Simulation summary

the reaction SiCl3OH* → SiCl3* + OH* on Si-terminated tetragonal MoSi2(112) / harmonic transition-state theory on RPBE//rev-vdW-DF2 (remark: the reactant is unbound in this method, so this means little) / log10 of the forward rate constant in s⁻¹ (200 °C) 0.5 / log10 of the forward rate constant in s⁻¹ (300 °C) 2.4 / log10 of the forward rate constant in s⁻¹ (400 °C) 3.8
decomposition of surface-bound MoO2Cl2 to surface-bound MoO2Cl and Cl on Mo(110) already carrying 8.0 Cl adatoms per nm², supercell area of 1.12 nm² / harmonic transition-state theory on r2SCAN+rVV10//rev-vdW-DF2 (remark: the same calculation in rev-vdW-DF2 missed its lab check on clean surfaces' barriers; the layer rearranges into a higher form than its reference, and a lower one may exist; may be too fast, as any rise to the separated fragments isn't counted) / log10 of the forward rate constant in s⁻¹ (200 °C) 7.3 / log10 of the forward rate constant in s⁻¹ (300 °C) 8.2 / log10 of the forward rate constant in s⁻¹ (400 °C) 8.9 / log10 of the reaction probability per collision from the gas (300 °C, if the layer doesn't block it) 0.0
Langmuir–Hinshelwood step RhCl(CO)2(a) + Al(a) → Rh(CO)2(a) + AlCl(a) on the Al/Rh-terminated (110) face of RhAl / harmonic transition-state theory on optB88-vdW//rev-vdW-DF2 (remark: the same calculation in rev-vdW-DF2 missed its lab check on barriers; close to its periodic image, so may depend on the cell's size) / log10 of the forward rate constant in s⁻¹ (200 °C, per site at unit coverages) 10.8 / log10 of the forward rate constant in s⁻¹ (300 °C, per site at unit coverages) 11.3 / log10 of the forward rate constant in s⁻¹ (400 °C, per site at unit coverages) 11.6 / log10 of the backward rate constant in s⁻¹ (300 °C, per site at unit coverages) -3.1
CH3C(CH)OH* → CH3C(C)OH* + H* on Cu(111) / harmonic transition-state theory on rev-vdW-DF2 (remark: this method missed its lab check on barriers) / log10 of the forward rate constant in s⁻¹ (200 °C) 4.4 / log10 of the forward rate constant in s⁻¹ (300 °C) 5.9 / log10 of the forward rate constant in s⁻¹ (400 °C) 7.0 / log10 of the backward rate constant in s⁻¹ (300 °C, per site at unit coverages) 7.5
the reaction CO* → C* + O* on Al-terminated θ-CuAl2(001) / harmonic transition-state theory on optB88-vdW//rev-vdW-DF2 (remark: the same calculation in rev-vdW-DF2 missed its lab check on barriers) / log10 of the forward rate constant in s⁻¹ (200 °C) 9.4 / log10 of the forward rate constant in s⁻¹ (300 °C) 10.0 / log10 of the forward rate constant in s⁻¹ (400 °C) 10.5 / log10 of the backward rate constant in s⁻¹ (300 °C, per site at unit coverages) -9.5 / log10 of the reaction probability per collision from the gas (300 °C) -0.1
the reaction Co(CH3C(O)CHC(CH2)O)(acac)* → Co(acac)* + CH3C(O)CHC(CH2)O* on Co(0001), acac: acetylacetonate / harmonic transition-state theory on r2SCAN+rVV10//rev-vdW-DF2 (remark: the same calculation in rev-vdW-DF2 missed its lab check on barriers; its magnetic state may differ from rev-vdW-DF2's; no saddle, and the path may rise further) / log10 of the forward rate constant in s⁻¹ (200 °C) 10.9 / log10 of the forward rate constant in s⁻¹ (300 °C) 11.3 / log10 of the forward rate constant in s⁻¹ (400 °C) 11.6 / log10 of the backward rate constant in s⁻¹ (300 °C, per site at unit coverages) 12.2
surface decomposition of CH3CH2CH2CH2* to CH3CH2CH2CH* + H* on the Si termination of NbSi2(10-12) / harmonic transition-state theory on RPBE//rev-vdW-DF2 (remark: the barrier may be too low, as DFT didn't follow the whole path) / log10 of the forward rate constant in s⁻¹ (200 °C) 4.3 / log10 of the forward rate constant in s⁻¹ (300 °C) 5.8 / log10 of the forward rate constant in s⁻¹ (400 °C) 6.9 / log10 of the backward rate constant in s⁻¹ (300 °C, per site at unit coverages) 8.4
SiH3CH2CHCH2* ⟶ SiH2CH2CHCH2* + H* at the Si-terminated (011) facet of RhSi (MnP structure type, lattice constants b < a < c) / harmonic transition-state theory on r2SCAN+rVV10//rev-vdW-DF2 (remark: the same calculation in rev-vdW-DF2 missed its lab check on barriers; it probably has a faster way to split; the saddle is mainly another motion than the bond's breaking) / log10 of the forward rate constant in s⁻¹ (200 °C) 11.3 / log10 of the forward rate constant in s⁻¹ (300 °C) 11.5 / log10 of the forward rate constant in s⁻¹ (400 °C) 11.7 / log10 of the backward rate constant in s⁻¹ (300 °C, per site at unit coverages) 0.8 / log10 of the reaction probability per collision from the gas (300 °C) 0.0